First-principles data

At the r2SCAN level, a magnesium-for-hafnium substitution (Mg_{Hf}) in monoclinic HfO₂ (charge 0, C1 symmetry, atom: the defect's Mg, with 7 O as neighbours) shows a maximum eigenvalue of the atom's 3×3 on-site Hessian block (all other atoms frozen) of 13.1 eV/Å², a middle eigenvalue of the on-site force-constant matrix with all other atoms held fixed of 6.85 eV/Å² and a minimum principal value of the onsite force-constant tensor Φii (all other atoms clamped) of 6.43 eV/Å².
According to ωB97M-V//r2SCAN+rVV10, OH on (2×1) Si₀.₅Ge₀.₅(100) with the dimer dangling bonds saturated by chlorine, one Cl per dimer atom (molecular adsorption, coverage 0.82 nm⁻²) (remark: not checked against measurements; one random arrangement of the alloy; a bond of the surface opens) has an adsorption energy E_ads (negative = exothermic) of -3.14 eV.
At the r2SCAN+rVV10 level, a TaN/Hf₀.₅Zr₀.₅O₂/TaN capacitor (polar Pca2_1 (001) film, (110) electrodes, short-circuited) (8 cation planes thick, ordered alloy, rock-salt TaN strained to fit the film, abrupt single-domain model, polarization counted from cubic fluorite, at the interface that the polarization points toward) (remark: not checked against measurements; the film reconstructed here) shows a N_contacts/A for O(film)–Ta(electrode) of 12.6 per nm², a minimum distance between O in the film and Ta in the electrode of 2.05 Å, an average O(film)–Ta(electrode) bond length of 2.15 Å, a N_contacts/A for Zr(film)–N(electrode) of 5.0 per nm², a minimum distance between Zr in the film and N in the electrode of 2.19 Å and an average Zr(film)–N(electrode) bond length of 2.36 Å.
At the PBEsol + Landauer transport level, Ta at the Σ5 (210)[001] symmetric tilt grain boundary in fcc Ir (substituting for Ir, 3.03 solute atoms per nm²) (remark: the same calculation in r2SCAN missed its lab check on pure metals' clean boundaries; may not be converged) shows an excess specific resistance relative to the clean boundary of 0.206 fΩ m², a resistance-area product of 0.653 fΩ m², an average electron reflection coefficient of 57.4 % and an area-normalized Landauer conductance of 0.8784 ×10¹⁵ S/m².
According to transition-state theory on rev-vdW-DF2//r2SCAN+rVV10, the reaction [C2H4S2]H* + Ru(EtCp)2 → [C2H4S2]Ru(EtCp)* + EtCpH (Ru(EtCp)2 = bis(ethylcyclopentadienyl)ruthenium) at a full inhibitor layer of 1,2-ethanedithiol (bound by ethanedithiol → C2H5S2* + ½ H2; 3.2 per nm²) on clean Ru(0001) surface (cell footprint 1.57 nm², gas pressure set to 10 Pa) (remark: not checked against measurements; with estimated vibrations) has a log10 of the first-order rate constant for reaction of the adsorbed species, in s⁻¹, at 250 °C of -3.6.
According to rev-vdW-DF2, the elementary step Al(iPr-MeAMD)(CH₃)* → Al(CH₃)* + iPr-MeAMD* over NiAl(110) with mixed Al/Ni termination (iPr-amd: N,N'-diisopropylacetamidinate) (remark: this method missed its lab check; DFT didn't follow the whole path) has a transition-state energy relative to the adsorbed reactant of 0.83 eV.
According to r2SCAN+rVV10, cation-deficient wurtzite Al₀.₆₇Sc₀.₃₃N with 4.17% of cation sites vacant to compensate Hf on 12.5% of cation sites (unstressed, disorder represented by a single Al₂₄Sc₁₆Hf₆N₄₈ quasirandom cell) has a unit-cell volume per cation site of 23.76 Å3, a ratio of lattice constants c/a of 1.413 and a mean u parameter of 0.4282.
At the r2SCAN+rVV10 level, the reaction Si-O + HF → Si-F + H-O of one molecule with one Si-O bond in a-SiO₂ (single typical site: bond length 1.62 Å, Si under attack with 4 O neighbors, departing O with 2 Si neighbors and a bond angle of 128°) (remark: this method missed its lab check on reaction energies; a learned potential made the glass) shows a reaction free energy ΔG (T = 25 °C, p = 1 bar for each gas) of 0.73 eV, a reaction free energy ΔG (T = 400 °C, p = 1 bar for each gas) of 1.29 eV and a reaction free energy ΔG (T = 900 °C, p = 1 bar for each gas) of 2.00 eV.
According to r2SCAN molecular dynamics, one impact of a neutral 25 eV Ar atom on Br/Si(100)-(2×1) (two Br per dimer, one on each atom) (incident along the normal, on a line that passes 0.53 Å from Si 2.5 Å below the top and 1.39 Å from Si 3.8 Å below the top, slab at 0 K, depths below the host's highest atom, negative above it) (remark: one trajectory, not a mean) has a potential energy change at 464.7 fs of 8.74 eV and a potential energy change at 506.7 fs of 8.86 eV.
According to rev-vdW-DF2//r2SCAN+rVV10, the reaction Sn(acac)4* → Sn vacancy + Sn(acac)4(g) at a top Sn atom (originally bonded to 6 F) on SnF4(001) (1.65 nm² cell) (remark: not checked against measurements; a state is an ion pair, not a neutral adsorbed molecule; a state may be metastable; crowded by its periodic images) has an etch product desorption energy of 3.56 eV.
At the r2SCAN+rVV10 with PBEsol's Born charges and ε∞ level, rutile-type TiO₂ with 1 substitutional Mg on the Ti sublattice and 1 vacancy on the O sublattice per 8-formula-unit cell (lowest-energy configuration found, (110) film coherently strained to IrO₂, space group Cm, ideal rutile axes with a ≤ b, single domain at 0 K and constant strain) (remark: this method missed its lab check; functionals disagree on whether it's polar; for one orientation of the dopants; the cell is polar, so this may be a frozen ferroelectric's response; undoped rutile TiO2 comes out much too soft) shows a lowest principal static k-value of 55.2, an intermediate principal static dielectric constant of 67.9 and an ε_static (largest eigenvalue) of 78.5.
According to HSE06, interstitial hydrogen (Hᵢ) in zincblende ZnTe has a shortest H–Te bond length, q = +1 of 1.69 Å and a shortest H–Zn bond length, q = -1 of 1.70 Å.